Computed values

Task: estimate the RPBE + harmonic transition-state theory on rescaled rev-vdW-DF2 geometries and vibrations result for inward diffusion of H at the Ti(0001) surface (1.9 H atoms/nm², from its most stable site up to 2.15 Å deep to that 2.15 to 4.3 Å deep, no tunneling) (remark: the same calculation in rev-vdW-DF2 missed its lab check; magnetic, but relaxed without spin).
Answer: rate constant at 200 °C expressed as log₁₀(k/s⁻¹) 8.0, rate constant at 300 °C expressed as log₁₀(k/s⁻¹) 8.9 and rate constant at 400 °C expressed as log₁₀(k/s⁻¹) 9.6

Q: What does r2SCAN+rVV10 + harmonic transition-state theory on rescaled rev-vdW-DF2 geometries and vibrations give for inward diffusion of P at the Si/Ti-terminated TiSi(210) surface (axes b < c < a, 1.0 P atoms/nm², from its most stable site on the surface to that up to 2.15 Å deep) (remark: not checked against measurements; a lower route may have been missed; the saddle leads to a state with a displaced host atom)?
A: The rate constant at 200 °C expressed as log₁₀(k/s⁻¹) is -20.7, the rate constant at 300 °C expressed as log₁₀(k/s⁻¹) is -14.9 and the rate constant at 400 °C expressed as log₁₀(k/s⁻¹) is -10.8.